ScTaTi2P2 in I4mm / r²SCAN+rVV10 / calculated band gap: 0.00 eV
sulvanite-type copper tantalum telluride / CAM-B3LYP / calculated band gap: 4.33 eV
2H-YCuO2 / HSE06 / calculated band gap: 4.00 eV; vs observed: YCuO2 (phase not stated): optical gap 3.5 eV
monoclinic Cd3Hg3Se2Te4 in Cm, monoclinic / r2SCAN / calculated band gap: 0.21 eV
orthorhombic InGa4As4Sb in Imm2, orthorhombic / rev-vdW-DF2 / calculated band gap: 0.00 eV
rhombohedral CdZn4Se4Te in R3m, rhombohedral, at 1 GPa / HSE06 / calculated band gap: 0.70 eV
tetragonal ZrNbSb in I4/mmm, tetragonal, +2% biaxial strain in the (100) plane / PBEsol / calculated band gap: 0.00 eV
CsBiS2 in R3m / PBEsol / calculated band gap: 1.16 eV; vs observed: CsBiS2 (β, CsSbS2 type, P21/c): band gap 1.43 eV